We ran Vashishta (force field) on wurtzite indium phosphide [No. 186] (ε_biax = -2.4% in the (10-10) plane) and found that its elastic strain energy is 10.15 meV per atom and its average in-plane stress (σxx + σyy)/2 (tensile > 0) is -2.553 GPa.
We ran rev-vdW-DF2 on InSH [No. 6] (+1% strain applied along the [001] axis) and found that its elastic strain energy is 0.295 meV per atom and its applied uniaxial stress (σ > 0 for tension) is 0.499 GPa.
We ran PET-OMat-S (machine-learned potential) on Mn2TiS4 [No. 8] (ε_biax = -0.8% in the (001) plane) and found that its elastic strain energy is 0.636 meV per atom and its average in-plane stress (σxx + σyy)/2 (tensile > 0) is -0.824 GPa.
We ran MACE-MPA-0 (machine-learned potential) on NbPt5Zn2 [No. 139] (ε_biax = -1% in the (001) plane) and found that its elastic strain energy is 2.461 meV per atom and its average in-plane stress (σxx + σyy)/2 (tensile > 0) is -2.640 GPa.